1. InN (F-43m), (001) biaxial strain, ε = +0.8%: PBEsol on HSE06 bands + SOC orientation-averaged electron mobility at 300 K 11920 cm²/(V s), average electron mobility in the strained plane at 300 K 11500 cm²/(V s), μ_e at 300 K (⊥ strained plane) 12770 cm²/(V s), hole mobility μ_h at 300 K (averaged over directions) 126.8 cm²/(V s), average hole drift mobility in the plane of strain at 300 K 110.0 cm²/(V s); vs experimental value: unstrained InN (wurtzite, P63mc): hole mobility 30 cm²/(V s) (300 K); unstrained InN (zincblende, F-43m): electron mobility 220 cm²/(V s) (300 K)